Calculated properties

Task: estimate the r²SCAN result for Y3Fe8Co [R-3m].
Answer: V_zz(Co) -3.41 ×10²¹ V/m², Co quadrupolar asymmetry parameter η_Q 0.00, absolute value of the nuclear quadrupole coupling constant of cobalt 34.6 MHz and maximum cobalt nuclear quadrupole resonance (NQR) frequency 7.41 MHz